First-principles data

compound, symmetry, system, method, remark, γ_surf [J/m2]
SnTi2Ca2O8, C2/m, "(110) surface plane, 10.5 Å thin film", rigid-ion Morse (force field), -, 1.2
ScTiNi2, P4/mmm, "(110) surface, 6.4 Å film", LDA, doubtful: it includes the strain energy of another functional's geometry, 1.8
Ba3Ca, P4/mmm, "(110) surface, 6.8 Å film", optB88-vdW, doubtful: it includes the strain energy of another functional's geometry, 0.4
IrYGe, Pnma, "(010) surface plane, 6.4 Å thin film", HISS, doubtful: it includes the strain energy of another functional's geometry, 1.8
PtRhW, Imm2, "(100) surface plane, 6.8 Å thin film", r2SCAN+SOC, doubtful: it includes the strain energy of another functional's geometry, 2.8
Sc2Au4ZnGa, R-3m, "(10-10) surface, 4.0 Å film", r2SCAN+SOC, doubtful: it includes the strain energy of another functional's geometry, 1.2
tin(II) bromide, P63/m, "(10-11) surface plane, 8.1 Å thin film", LDA, doubtful: it includes the strain energy of another functional's geometry, 0.2
Bi3Pd2Sr2, C2/m, "(100) surface plane, 5.3 Å thin film", HSE06, doubtful: it includes the strain energy of another functional's geometry, 0.4
Ga3La, C2/m, "(001) surface plane, 13.9 Å thin film", r2SCAN+D4, -, 1.2
PtCaBa, P4/nmm, "(100) surface plane, 9.4 Å thin film", r2SCAN+rVV10, -, 0.5
PtSrH4, Immm, "(001) surface plane, 7.0 Å thin film", GGA-PBEsol, -, 0.3
CaMgAu2, R-3m, "(11-20) surface, 11.6 Å film", BLYP, doubtful: it includes the strain energy of another functional's geometry, 0.7
Pd2HfSi2, I4/mmm, "(100) surface plane, 5.8 Å thin film", HSE06, doubtful: it includes the strain energy of another functional's geometry, 1.9
RuV11, Immm, "(001) surface plane, 12.5 Å thin film", GGA-PBEsol, -, 2.9
PtHfSr, P4/nmm, "(100) surface plane, 4.7 Å thin film", r²SCAN, -, 1.0
ordered Hg0.8Zn0.2Se0.4Te0.6, R3m, "(11-20) surface plane, 8.9 Å thin film", HISS, doubtful: it includes the strain energy of another functional's geometry, 0.1
YNbIr2Sb2, Pmn21, "(010) surface, 9.0 Å film", HSE06, doubtful: it includes the strain energy of another functional's geometry, 1.4
Sn3Ni2, P63/mmc, "(0001) surface plane, 12.4 Å thin film", HSE06, doubtful: it includes the strain energy of another functional's geometry, 1.0
Al4InN2P3, R3m, "(11-20) surface plane, 3.6 Å thin film", SG4, doubtful: it includes the strain energy of another functional's geometry, 0.6
Al4NiLa2Ge2, I4/mmm, "(100) surface plane, 4.2 Å thin film", HISS+SOC, doubtful: it includes the strain energy of another functional's geometry, 1.2
CuAg4, Cmcm, "(001) surface plane, 4.0 Å thin film", LDA, doubtful: it includes the strain energy of another functional's geometry, 1.6
In4AsSb3, C2/m, "(010) surface, 8.3 Å film", PET-OMat-S (machine-learned potential), -, 0.3
Y3Ag3Si2Ge, P-62m, "(10-10) surface, 6.0 Å film", vdW-DF, doubtful: it includes the strain energy of another functional's geometry, 1.4
zinc blende beryllium oxide, -, "(110) surface plane, 5.4 Å thin film", r²SCAN, -, 1.6